CaTaO$_2$N [P-1] by HSE06 -> magnetic moment 0.00 Bohr magnetons per atom
InOBr [Pmmn] by PBE -> magnetic moment 0.00 Bohr magnetons per atom